Simulation summary

[HSE06] ordered Mg0.25Cd0.25Zn0.5Se (space group I-42m), Cu dopant on a Mg site (Cu_{Mg}), 1 of 5 replaced (remark: doubtful: it includes the strain energy of another functional's geometry): substitutional energy = 3.04 eV